In the lab, Ca3Al2O6 (Pa-3) shows a formation enthalpy of -3561 kJ/mol (298 K). r2SCAN meta-GGA gives tetragonal Ca3Al2O6 in I4/mmm a formation energy from the elements of -3.2 eV per atom.

r2SCAN+U gives orthorhombic NH4MnF3 in Pnma an incompressibility of 72 GPa.

Boltzmann equation in the hybrid HSE06 predicts that chalcopyrite MgSiAs2 has a fraction of the lattice thermal conductivity due to wave-like tunneling at 300 K with the HSE06 hybrid functional of 0.63 %, a κ_ph anisotropy ratio (max/min, 300 K, HSE06-BTE) of 1.00, a smallest principal value of the HSE06 BTE lattice thermal conductivity tensor at 300 K of 19.94 W m⁻¹ K⁻¹, a mean relative phonon linewidth at 300 K (HSE06) of 0.5 % and an average lattice thermal conductivity at 300 K from the Boltzmann transport equation (HSE06) of 19.97 W m⁻¹ K⁻¹.

r2SCAN meta-GGA gives the (111) surface of RuGa2 in Fddd a surface energy γ of 1.7 J m⁻².

r2SCAN+U, with HSE06's ε∞ predicts that monoclinic NiMnP2O7 in C2 has a largest squared coupling factor of the longitudinal thickness mode of 2.0 %, a maximum longitudinal piezoelectric voltage coefficient of 102.6 mV m/N, a maximum energy harvesting figure of merit e31,f²/ε of 23.8 GPa and a highest piezoelectric coupling k² for thickness-shear vibration of 19.1 %.

r2SCAN meta-GGA gives a (210)-oriented tetragonal Th2Tl3 surface in P4/m a surface energy γ of 0.9 J m⁻².

HSE06 hybrid DFT predicts that inverse spinel Cd2SnO4 in Imma has a magnetization M of 0.0 Bohr magnetons per atom.

r2SCAN meta-GGA predicts that a (102)-oriented orthorhombic TaNb12In3 surface in Pmmm has a workfunction of 3.9 eV.

r2SCAN meta-GGA predicts that orthorhombic ZnTi4N3 in Cmcm has a computed VBM–CBM gap of 0.0 eV.

Boltzmann equation in r2SCAN+rVV10, with Cd's mass set to 200.6 predicts that orthorhombic Cu2CdSiTe2Se2 in Fmm2 (temperature: 300, mass of: Cd, mass: 200.6) has a coherence fraction κ_C/(κ_P + κ_C) at 300 K from r2SCAN BTE calculations with one element's mass modified of 3.00 %, a four-phonon scattering fraction for heat-carrying modes at 300 K from the Boltzmann transport equation with r2SCAN and an altered atomic mass for one element of 15.0 %, a mean free path above which phonons carry half of the heat at 300 K (Boltzmann transport equation, r²SCAN, altered mass for one element) of 114.8 nm, a lattice thermal conductivity along the a axis at 300 K from the Boltzmann transport equation in r2SCAN with the atomic mass of one element changed of 2.89 W m⁻¹ K⁻¹, a b-direction κ_ph at 300 K from the Peierls–Boltzmann equation at the r²SCAN level, with one element assigned a different atomic mass of 2.84 W m⁻¹ K⁻¹ and a lattice thermal conductivity along the c axis at 300 K (BTE, r2SCAN, one element's mass modified) of 2.24 W m⁻¹ K⁻¹.

r2SCAN+rVV10 predicts that the (100) face of orthorhombic Nd2O2(CO3) in Cmcm has a surface energy γ of 0.9 J m⁻².

r2SCAN+U gives orthorhombic ScCrO4 in Cmm2 a shear modulus μ of 77 GPa and a Young's modulus of 196 GPa.

r2SCAN meta-GGA predicts that orthorhombic ScIn2 in Cmmm has a ρ(300 K) of 19 μΩ cm.

linear response in r2SCAN predicts that monoclinic Ti2V3C4 in C2/m has a λ_e-ph of 0.41.

r2SCAN+rVV10 gives monoclinic Rb2ZrTe3 in P21/c an incompressibility of 16 GPa.

r2SCANh predicts that monoclinic Tl2MoO4 in C2 has a magnetization M of 0.0 Bohr magnetons per atom.